Calculated properties

| crystal | space group | case | method | average distance from each atom to its closest neighbor [Å] | geometric slab thickness excluding atomic radii [Å] | shortest interatomic distance [Å] |
|---|---|---|---|---|---|---|
| Zn3S2Se | Cc | (010) surface, 11.4 Å film | LDA | 2.276 | 9.906 | 2.218 |